At the HSE06 level, a Pd atom occupying an Al lattice site in wurtzite AlN (space group P6$_3$mc) (charge -1, spin 1, about Cs symmetry, nucleus: Al with 4 N at 1.84 to 1.90 Å, 3.17 Å from the atom with the most spin, mean of 2 alike) shows a ²⁷Al nuclear quadrupole coupling constant (NQCC) of -4.78 MHz, a quadrupolar asymmetry parameter η$_Q$ of 0.26, an atomic spin population (Voronoi partitioning) of 0.004 electrons, a s contribution to the site's PAW-sphere spin magnetisation of -0.001 electrons, a PAW-sphere p spin population of the atom of -0.001 electrons and a d-orbital spin population in the atom's PAW sphere of 0.003 electrons.